Formula & Space group & System & Functional & Remark & Result \\
\hline
Al:ZrO$_{2}$ in the antipolar Pbca phase, 12.5 cation% Al, with compensating V_O on 3.12% of O sites & - & epitaxially strained to the (111) plane of the polar phase at 0% biaxial strain, in its own lowest-energy orientation, single Zr$_{28}$Al$_{4}$O$_{62}$ SQS & r2SCAN+rVV10 & not checked against measurements & computed band gap (counting any defect levels) 3.94 eV \\
Ta2N & P-31m & He migration by the interstitial mechanism & r2SCAN+rVV10 on rescaled r2SCAN geometries & not checked against measurements; reaching this path from the most stable site may cost more & migration barrier for diffusion in three dimensions (without zero-point energy) 0.64 eV; migration barrier for diffusion in three dimensions (with zero-point energy from r2SCAN) 0.63 eV \\
amorphous In-Zn-O with In:Zn = 2:1 & - & Zn atom (bonded to 4 O; to 5 O without the defect; 2.44 Å from the defect) at an O vacancy (charge 0; the missing O was bonded to 1 In and 2 Zn; nearest metals Zn at 1.7 Å, In at 1.8 Å, Zn at 2.4 Å, In at 3.5 Å and In at 3.5 Å) & HSE06 on r2SCAN geometries & such values missed their lab check; a learned potential made the glass; includes a lasting rearrangement of the glass; the sign means little, as η is near 1 & quadrupole coupling C_Q of ⁶⁷Zn -24.7 MHz \\
Si adatom on a freestanding 1T-phase HfS$_{2}$ monolayer & - & - & dielectric-dependent range-separated hybrid r2SCAN & - & most stable charge with Fermi level in mid gap 2 e; highest stable charge 2 e; lowest stable charge -1 e \\
the reaction Si2H6* → SiH3SiH2* + H* on Si-terminated tetragonal WSi2(112) precovered with 6.4 Br per nm² & - & 1.24 nm² cell & rev-vdW-DF2 & this method missed its lab check on clean surfaces' barriers; the surface itself rearranges; the layer has a lower arrangement that the search missed; the saddle has no imaginary mode on a rigid slab; the saddle is mainly another motion than the bond's breaking & activation barrier from the adsorbed reactant 1.05 eV \\
polar orthorhombic (Pca21) HfO2 with Mg on 3.12% of the cation sites and Nb on 6.25% of the cation sites & - & stress-free, one quasi-random Hf29Nb2MgO64 cell, uniform polarization reversal with the polar and spacer layers swapping roles & HSE06 on r2SCAN+rVV10 geometries & not checked against measurements; may be too low, as this method's own top may lie elsewhere; another path to the same state is lower & switching barrier 36.2 meV per formula unit \\
CH$_{3}$O* on hfac-precovered Rh(111) (1.3 hfac/nm²) & - & 1.57 nm² cell, hfac: hexafluoroacetylacetonate & r2SCAN+rVV10//rev-vdW-DF2 & the same calculation in rev-vdW-DF2 missed its lab check on clean surfaces; the slab's lower magnetic state isn't used & formation energy (against CH4(g), H2O(g) and H2(g)) 0.64 eV \\
gaseous BF2(OH) & - & name: difluoro(hydroxy)borane & binary-encounter-Bethe (BEB) theory on G0W0 levels//ωB97X-D3(BJ) & not checked against measurements & electron-impact ionization rate coefficient (Maxwellian electrons, kT = 2 eV) 1.4e-17 m³/s; electron-impact ionization rate coefficient (Maxwellian electrons, kT = 3 eV) 2.4e-16 m³/s; electron-impact ionization rate coefficient (Maxwellian electrons, kT = 5 eV) 2.8e-15 m³/s; electron-impact ionization rate coefficient (Maxwellian electrons, kT = 10 eV) 2.3e-14 m³/s \\
one O atom on free-standing pristine monolayer 1H-WSe2 & - & - & RPBE-D3(0) on r2SCAN+rVV10 geometries & r2SCAN+rVV10 missed the one such barrier measured; a lower site may be missing; a trap on the path costs more to leave; the highest hop lies on one face, not in the crossing; partly strain, at r2SCAN+rVV10's lattice constant & barrier to pass through the sheet from where it lands 1.56 eV \\
clean TiO$_{2}$ anatase (101) & - & ordered monolayer of the carboxylic acid C7HF5O2 (R-COOH → RCOO* + H*, R = pentafluorophenyl, H* on a surface anion) & optB88-vdW on rev-vdW-DF2 geometries & this kind of calculation missed its lab check & packing density with the lowest energy per molecule (out of 2.07, 2.58 and 3.45) 2.58 molecules/nm² \\
clean m-HfO$_{2}$(001) & - & Cl atom (in AlCl2; bonded to Al, and to Hf of the surface) of reacted AlCl3 (split into AlCl2 (on Hf and O) and Cl (on Hf)), adsorbate coverage of 0.95 per nm² & PBEsol ΔSCF on r2SCAN+rVV10 geometries & not checked against measurements; the surface is metastable, as it has a lower form; other products may be lower & core-level Cl 2p3/2 binding-energy shift (relative to Cl bonded to Al in gaseous AlCl3) -1.98 eV \\
beta-Ga$_{2}$O$_{3}$ & C2/m & pair made of a Li interstitial defect and Fe substituting for Ga, ground-state configuration in each charge state & r2SCAN meta-GGA & not checked against measurements & relaxation volume (charge 0) 9.7 Å³ \\
gas-phase dissociation As(OH)(OiPr)2⁺ → As(OiPr)2⁺ + OH & - & - & ωB97M-V//ωB97X-D3(BJ) & not checked against measurements & dissociation energy at 0 K 1.55 eV \\
substitutional nitrogen (N_O) near the interface in an amorphous Al$_{2}$O$_{3}$-on-InGaZn$_{4}$O$_{7}$ stack, both layers amorphous & - & 4-coordinated site (all Al) in amorphous Al$_{2}$O$_{3}$, 2.3 Å away from interface 1 & r2SCAN meta-GGA & one site in one model; one charge is only metastable; the glass itself may hold the carrier; includes a wider rearrangement of the stack; not converged with the cell's size; the same calculation in HSE06 missed its lab check & transition level above valence band of amorphous InGaZn4O7 (+5/+4) -0.46 eV \\
hydroxylated α-Al2O3(0001), with 15.3 bridging OH per nm² & - & band of the O-H stretch of OH bonded to two Al (3 modes per cell) at the reacting site after the step O-H* + HfI4 → O-HfI3* + HI, 1.4 nm² cell & r2SCAN+rVV10 & such values missed their lab check in r2SCAN+rVV10; the product may have lower forms & harmonic wavenumber (intensity-weighted mean) 3781 cm-1; anharmonic wavenumber (Morse estimate) 3588 cm-1; harmonic wavenumber with D in place of H 2753 cm-1 \\
RP Sr$_{4}$Ti$_{3}$O$_{10}$ & - & (001) film at 0% in-plane biaxial strain, SG Cmce, lattice vectors along the undistorted RP cell, a ≤ b & r2SCAN+rVV10 & this method missed its lab check; its symmetry isn't settled; r2SCAN+rVV10 missed a lab check of how strain shifts anatase's soft mode & soft-mode share of the ionic permittivity along a 0.46; soft-mode share of the ionic permittivity along b 0.46 \\